Computed values

K₃TaO₈ (I4̄2m, #121)
functional: r²SCAN+D3(BJ)-ATM
min. optical phonon freq. at Γ (imag. as negative): 45.81 cm^-1
relative permittivity εr (electronic contribution, averaged over directions): 2.630
orientationally averaged refractive index in the long-wavelength limit: 1.622
birefringence n∥ − n⊥ relative to the optic axis: 0.022